Computed values

bare Co(0001) surface, ordered monolayer of the phosphonic acid C4H11O3P (R-PO(OH)2 → RPO3* + H2, R = butyl), molecules packed at 4.76 per nm², 1 to a cell / optB88-vdW on rev-vdW-DF2 geometries (remark: not checked against measurements; uncertain by about 0.2 μB) / FM slab spin moment difference, coated minus uncoated: 0.6 μB per molecule